{"compound": "GdCrOS2", "space_group": "C2/m", "method": "r2SCAN", "highest spin moment in any atom-centred sphere [μB]": 6.85}
{"compound": "orthorhombic CeRu₂B₂", "space_group": "Fddd, #70", "method": "r2SCAN", "highest spin moment in any atom-centred sphere [μB]": 0.65}